Calculated properties

Si27C18O45H54 model of porous organosilicate glass (SiCOH) with two methyls for every three silicon atoms, reaction Si-O + NH3 → Si-NH2 + H-O of one molecule with one Si-O bond, at one 1.63 Å bond picked for a low product, with the attacked Si bonded to 3 O and 1 C, and the leaving O to 2 Si at an angle of 138° to the bond, at the transition state / r2SCAN+rVV10 (remark: the glass is a bond-switching model) / Bader charge on the attacked Si atom: 3.13 e / q_Bader(leaving O): -1.56 e / atoms-in-molecules (AIM) net charge of the molecule's nitrogen: -1.46 e / q_Bader(transferred H): 0.57 e
a-Si2N2O, reaction Si-N + HBr → Si-Br + H-N of one molecule with one Si-N bond, at one 1.72 Å bond picked for a low transition state, with the attacked Si bonded to 1 O and 3 N, and the leaving N to 3 Si at angles of 87° and 122° to the bond, at the transition state / r2SCAN+rVV10 (remark: a learned potential made the glass; the highest of 2 saddles; the attacked bond doesn't fully break) / Bader charge on the attacked Si atom: 3.13 e / q_Bader(leaving N): -2.19 e / atoms-in-molecules (AIM) net charge of the molecule's bromine: -0.42 e / q_Bader(transferred H): 0.30 e
hydrogenated amorphous Si network (H12Si108) in which 10% of the atoms are H, reaction Si-H + HF → Si-F + H2 of one molecule with one Si-H bond, at one 1.49 Å bond picked for a low transition state, with the attacked Si bonded to H at 1.49, H at 1.49, Si at 2.30 and Si at 2.30 Å, and the leaving H to Si at 1.49 Å, the 2nd of 2 such, in the product / r2SCAN+rVV10 (remark: a learned potential made the glass) / Bader charge on the attacked Si atom: 1.22 e / atoms-in-molecules (AIM) net charge of the molecule's fluorine: -0.90 e
amorphous SiCN:H dielectric whose H atomic fraction is 39% (represented by Si36N22C28H54), reaction Si-N + HF → Si-F + H-N of one molecule with one Si-N bond, at one 1.73 Å bond picked as typical, with the attacked Si bonded to 1 H and 3 N, and the leaving N to 3 Si at angles of 100° and 131° to the bond, at the transition state / r2SCAN+rVV10 (remark: the glass is a bond-switching model; the attacked bond doesn't fully break; a higher saddle may lie on the way) / Bader charge on the attacked Si atom: 3.02 e / q_Bader(leaving N): -2.12 e / atoms-in-molecules (AIM) net charge of the molecule's fluorine: -0.82 e / q_Bader(transferred H): 0.54 e